1. NaCd2SbTe (space group P6_3mc, No. 186), temperature: 600: PET-MAD, anharmonic (SCPH), on a structure that the potential relaxed and DFT didn't lowest static frequency in the superlattice at 600 K by SCPH in a learned potential 3 cm⁻¹, static frequency of the softest mode that doubles the cell at 600 K by SCPH in a learned potential 3 cm⁻¹, static frequency of the lowest optical mode at Γ at 600 K by SCPH in a learned potential 6 cm⁻¹, anharmonicity σ at 600 K by SCPH in a learned potential 0.47, volume at 600 K by SCPH in a learned potential 32.44 Å³ per atom, vibrational free energy at 600 K by SCPH in a learned potential -255.7 meV per atom
2. K2LiBi (space group P6_3/mmc, No. 194), temperature: 600: PET-OMat, anharmonic (SCPH), on a structure that the potential relaxed and DFT didn't lowest static frequency in the superlattice at 600 K by SCPH in a learned potential 19 cm⁻¹, static frequency of the softest mode that doubles the cell at 600 K by SCPH in a learned potential 19 cm⁻¹, static frequency of the lowest optical mode at Γ at 600 K by SCPH in a learned potential 29 cm⁻¹, anharmonicity σ, with zero-point motion, at 600 K by SCPH in a learned potential 0.47, volume at 600 K by SCPH in a learned potential 39.95 Å³ per atom, vibrational free energy at 600 K by SCPH in a learned potential -230.3 meV per atom
3. Ag2PbSe2 (space group Pnma, No. 62), temperature: 600: PET-OMat, anharmonic (SCPH), on a structure that the potential relaxed and DFT didn't lowest static frequency in the superlattice at 600 K by SCPH in a learned potential -19 cm⁻¹, static frequency of the softest mode that doubles the cell at 600 K by SCPH in a learned potential -16 cm⁻¹, static frequency of the lowest optical mode at Γ at 600 K by SCPH in a learned potential -19 cm⁻¹, static frequency of the lowest optical mode at Γ, if it's polar, at 600 K by SCPH in a learned potential -19 cm⁻¹, anharmonicity σ, with zero-point motion, at 600 K by SCPH in a learned potential 0.69, anharmonicity σ, without zero-point motion, at 600 K by SCPH in a learned potential 0.70
4. TlAgSb2Te4 (space group R3m), temperature: 600: PET-MAD, anharmonic (SCPH), on a structure that the potential relaxed and DFT didn't lowest static frequency in the superlattice at 600 K by SCPH in a learned potential -5 cm⁻¹, static frequency of the softest mode that doubles the cell at 600 K by SCPH in a learned potential -5 cm⁻¹, static frequency of the lowest optical mode at Γ at 600 K by SCPH in a learned potential 10 cm⁻¹, static frequency of the lowest optical mode at Γ, if it's polar, at 600 K by SCPH in a learned potential 10 cm⁻¹, anharmonicity σ, with zero-point motion, at 600 K by SCPH in a learned potential 0.50, volume at 600 K by SCPH in a learned potential 34.41 Å³ per atom
5. AgBiSn3Te5 (space group R3m, No. 160), temperature: 600: PET-OMat, anharmonic (SCPH), on a structure that the potential relaxed and DFT didn't lowest static frequency in the superlattice at 600 K by SCPH in a learned potential -1 cm⁻¹, static frequency of the softest mode that doubles the cell at 600 K by SCPH in a learned potential -1 cm⁻¹, static frequency of the lowest optical mode at Γ at 600 K by SCPH in a learned potential 21 cm⁻¹, static frequency of the lowest optical mode at Γ, if it's polar, at 600 K by SCPH in a learned potential 21 cm⁻¹, anharmonicity σ at 600 K by SCPH in a learned potential 0.56, volume at 600 K by SCPH in a learned potential 33.30 Å³ per atom